Calculated properties

Task: estimate the r2SCAN meta-GGA result for HgCd(SeCN)4 in I-4, No. 82.
Answer: mean Bader atomic volume of mercury 25.1 Å^3, mean Bader atomic volume of cadmium 18.7 Å^3, mean Bader atomic volume of carbon 12.1 Å^3, mean Bader atomic volume of nitrogen 21.7 Å^3 and mean Bader atomic volume of selenium 34.5 Å^3